Calculated properties

formula & space group & case & method & remark & surface energy per unit area [J/m2] \\
\hline
(100) tetragonal LaNi$_{4}$In$_{6}$ surface & I$\bar{4}$2m & film 10.0 angstroms in thickness & PET-OMat-S (machine-learned potential) & - & 1.16 \\
(100) tetragonal MgZr$_{2}$In surface & I4/mmm & film 10.9 angstroms in thickness & r2SCAN+SOC & doubtful: it includes the strain energy of another functional's geometry & 1.47 \\
MgBeZn2O4 & I-42m & (100) surface, 8.8 Å film & DFT (PBEsol) & - & 2.69 \\
Sr2Cu3Al6 & P-62m & (10-10) surface, 13.4 Å film & PET-MAD-S 1.6 (machine-learned potential) & - & 0.98 \\
LaPtAs & P-6m2 & (11-20) surface, 10.8 Å film & PET-OMat-S (machine-learned potential) & - & 1.07 \\
MgHgTe2 & Pmn21 & (100) surface, 11.5 Å film & r2SCAN meta-GGA & - & 0.27 \\
(111) cubic USn$_{3}$ surface & Pm$\bar{3}$m & film 10.5 angstroms in thickness & DFT-LDA & not the ground state; doubtful: it includes the strain energy of another functional's geometry & 0.99 \\
(010) orthorhombic KAuSe surface & Cmcm & film 12.2 angstroms in thickness & HSE06 hybrid DFT & - & 0.16 \\